RuTeS (space group P213); DD-r²SCANH with spin-orbit coupling; calculated band gap: 1.00 eV
TaV3O10 (space group P4); r2SCAN; volume: 12.6 Å³ per atom
AuScMo2N4 (space group R-3m); a learned potential, on a structure that the potential relaxed and DFT didn't; volume by a learned potential, on a structure that it relaxed and DFT didn't: 11.06 Å³ per atom; formation energy by a learned potential, on a structure that it relaxed and DFT didn't: -0.671 eV per atom; energy above rivals by a learned potential, on a structure that it relaxed and DFT didn't: 113 meV per atom
B4As3S4 (space group P312), point defect H_i; the study of a defect (r²SCAN+rVV10, against HSE06's band edges); defect's formation energy in mid-gap, under the growth that favours it: 1.88 eV
Pt2FeGa (space group I4/mmm); r2SCAN; bulk modulus: 210 GPa
SnTe3 (space group C2/m); r²SCAN+rVV10; formation energy: -0.06 eV per atom
LaNi4Si (space group Cmmm), (131) surface, no spin; r2SCAN; work function: 3.69 eV
CaLaAl3O7 (space group P21); HSE06; calculated least direct gap: 6.18 eV; density: 3.93 g/cm³; energy above competing phases: -4 meV/atom
NaBiS2 (space group C2/m); r²SCAN+rVV10; density: 5.31 g/cm³; energy above competing phases: 11 meV/atom; cohesive energy: 3.33 eV/atom
CsLiO (space group Pnma); HSE06; volume: 19.6 Å³ per atom
Zr3Ti3W4Se17S3 (space group P3); r²SCAN+rVV10; formation energy: -1.12 eV per atom
Ni3InGeS2 (space group R-3m); r2SCAN; magnetic moment: 0.00 μB per atom
Ge16HF31 (space group P1); r²SCAN+D4; volume: 15.6 Å³ per atom
Bi2Hf24Zr11Ge11O96 (space group C2); r2SCAN; formation energy: -3.21 eV per atom
NdB3C3 (space group Pm-3n); HSE06 (remark: 4f levels left out); calculated band gap: 0.99 eV
NaCuS2(20-3) surface (space group C2/m); r2SCAN; surface energy: 0.32 J/m²
RbScZr2O6 (space group P-31m); HSE06; calculated band gap: 6.00 eV
ScRhTe(11-21) surface (space group P63mc); r2SCAN (remark: may be polar); surface energy: 1.11 J/m²
Mn3Co2As5 (space group P63/mmc); r2SCAN; volume: 15.9 Å³ per atom
Ba24Mo8O47S (space group P1); HSEsol; calculated band gap: 2.97 eV
NaBaAl3N4 (space group P-1); HSE06; formation energy: -1.03 eV per atom
Ba4Sn2RuO10(001) surface (space group I4/mmm); r2SCAN (remark: on (001), with the saddle 0.72 eV below the gas); barrier to splitting gaseous H2O in r2SCAN: 0.00 eV
In2Ti2O7 (space group C2/m); r2SCAN; magnetic moment: 0.00 μB per atom
CdBe3Se4 (space group P21); r²SCAN+rVV10; magnetic moment: 0.00 μB per atom
ferrous nitrate (space group Pbca); r²SCAN+U+rVV10; shear modulus: 11 GPa; Young's modulus: 30 GPa
Nb4O9(O2) (space group C2); HSE06; calculated band gap: 3.35 eV
Be2TeSe (space group Pna21), point defect H_i; r²SCAN, against HSE06's band edges; defect's donor level, below the conduction-band bottom: 2.41 eV; defect's acceptor level, above the valence-band top: 1.05 eV; defect's deepest level, from the nearer band edge: 1.05 eV; formation energy of interstitial H⁺ at the valence-band top: 1.29 eV
HfBeGe (space group P63/mmc); r2SCAN; bulk modulus: 145 GPa
Ag3ReO4Te (space group P213); r2SCAN (remark: no self-trapped carrier was found); electron self-trapping energy: 0.00 eV
Sr2PtO3 (space group Imm2); r²SCAN+rVV10; calculated band gap: 0.62 eV
MgSc4Al6O16 (space group Cm); r2SCAN; bulk modulus: 160 GPa
La3GeC(001) surface (space group Pnma); r2SCAN; surface energy: 0.84 J/m²